With HSE06, we obtain for K2TaNbO6 (R3m) (1 + 1 superlattice) a calculated density of 5.807 g/cm3, a ⟨d_NN⟩ of 2.076 Å, a unit-cell parameter a of 5.653 Å, a length of lattice vector c of 13.89 Å, an average nearest-neighbor distance around Nb (CN = 6) of 2.003 Å and an average nearest-neighbor distance around Ta (CN = 6) of 2.006 Å.
Calculations on LiAuSe (Cmcm) with r²SCAN yield an average volume per atom of 24.8 Å³ per atom.
With r²SCAN, we obtain for Ti2CoRhCu2 (Amm2) (1 + 1 superlattice) an average volume per atom of 13.1 Å³ per atom.
With EAM (force field), we obtain for Ti2Ni3 (I4/mmm) (remark: doubtful: it relaxed to a cell whose proportions differ from the given one's by over 8%) a bulk modulus K of 128 GPa.
Calculations on WFeCo4 (F-43m) with LDA (VWN) yield a net spin moment of 0.79 μ_B/atom.
With r²SCAN, we obtain for cubic V3Si a formation energy per atom of -0.51 eV/atom. When V3Si (Pm-3n) is measured, the formation enthalpy is -154.9 kJ/mol (cubic).
Calculations on CsAuS2 (P4/mbm) with r²SCAN yield an average volume per atom of 29.6 Å³ per atom.
With SevenNet-l3i5 (machine-learned potential), we obtain for SbNbO4 (Cmc21) a formation energy per atom of -2.00 eV/atom.